First-principles data

Formula & Symmetry & Case & Theory & Remark & Result & observed \\
\hline
Pd2SbY & - & slab model of the (11-20) surface, about 11 Å thick (on the ordered crystal's own axes), with Au for the outermost Pd & SG4 & - & electron work function 4.3 eV & - \\
Co9AgCu2 & C2/m & - & r²SCAN & - & density of states within about 0.4 eV of the Fermi energy 0.785 states/eV per atom; spin polarization P close to the Fermi level -66.41 %; maximum spin magnetic moment on a single atom 2.012 Bohr magnetons & - \\
S2SnTe2Zr & P3m1 & Sb-for-Sn substitution (next to 6 Te), 1 in 8 & r²SCAN & doubtful: it includes the strain energy of another functional's geometry & substitutional energy 0.4 eV & - \\
antimony oxysulfide (Sb2OS2) & Cmc2_1 & - & GGA-PBEsol & - & transverse sound velocity vt of the polycrystalline aggregate 1.807 km/s; Debye temperature derived from elastic moduli 219.7 K & - \\
Mo3W5 & Pmm2 & - & LDA & - & density of states within about 0.4 eV of the Fermi energy 0.553 states/eV per atom & - \\
MoPd6Ti & Pmm2 & neutral antisite Mo on the Ti sublattice, 32-atom cell & HSEsol & - & density of states within about 0.4 eV of the Fermi energy 0.511 states/eV per atom & - \\
Ni3Ta & - & slab model of the (0001) surface, about 13 Å thick, with Co for the outermost Ni & HSE12 & - & calculated energy band gap 0.0 eV & - \\
(010) Br2ClRb surface & Cm & 12.8 Å film & HSE & - & CBM depth below vacuum 3.9 eV & - \\
F6LuRb3 & C2/m & Cl-for-F substitution (3-fold site), 1 in 18 & HSE & - & substitutional energy 1.9 eV & - \\
InN4Sc3 & C2/c & - & PET-MAD-S 1.6 (machine-learned potential) & - & formation energy -1.6 eV atom⁻¹ & - \\
Ti4Co & I4/m & - & r²SCAN & - & calculated energy band gap 0.0 eV & - \\
(100) Al2Pd5Y surface & I4/mmm & 6.1 Å film & HSE & - & calculated energy band gap 0.0 eV & - \\
A15 IrV3 & - & Pb-for-vanadium substitution, 1 in 24 & N12 & - & density of states within about 0.4 eV of the Fermi energy 0.906 states/eV per atom & - \\
(100) CuPdSc surface & Cmcm & 6.4 Å film & r²SCAN+D3(BJ)-ATM & - & density of states within about 0.2 eV of the Fermi energy 0.488 states/eV per atom & - \\
InBi & I4/m & neutral H interstitial, 24-atom cell & HSE & - & density of states within about 0.4 eV of the Fermi energy 0.424 states/eV per atom & - \\
AlPd3 & P4/mbm & neutral H interstitial defect, 32-atom cell & GGA-PBEsol & - & density of states within about 0.4 eV of the Fermi energy 0.524 states/eV per atom & - \\
HfPdIn2 & P4/mmm & neutral Hf interstitial, 32-atom cell & GGA-PBEsol & - & density of states within about 0.4 eV of the Fermi energy 0.474 states/eV per atom & - \\
WC-type tantalum nitride & - & Mo-for-Ta substitution, 1 in 18 & PBEsol+DMFT & - & long-time d-shell moment in the paramagnet (maximum over sites) 0.011 Bohr magnetons; largest instantaneous d-shell magnetic moment 1.631 Bohr magnetons & - \\
Al16Rh7Ti6 & Fm-3m & - & SOGGA & - & density of states within about 0.4 eV of the Fermi energy 0.573 states/eV per atom & - \\
LaNiAgSi2 & P4/nmm & neutral Ni vacancy, 30-atom cell & N12 & - & density of states within about 0.4 eV of the Fermi energy 0.455 states/eV per atom & - \\
AlLa6Y & P4/mmm & - & WC & - & density of states within about 0.4 eV of the Fermi energy 1.377 states/eV per atom & - \\
sulfur (S) & P3_2 & substitutional Mg atom (site 1 of 2), 1 in 27 & r²SCAN+D3(BJ)-ATM & - & calculated maximum gap around the Fermi energy 1.835 eV; calculated energy gap between occupied and unoccupied states 1.835 eV & undoped S (Fddd): band gap = 2.65 eV (298 K) \\
(101) BMo4Si surface & P4/mcc & 3.7 Å film & LDA & doubtful: it includes the strain energy of another functional's geometry & specific surface energy 3.0 J/m^2 & - \\
ZrV2 & P63/mmc & (10-10) surface, 4.5 Å film & GGA-PBEsol & - & density of states within about 0.2 eV of the Fermi energy 1.376 states/eV per atom & - \\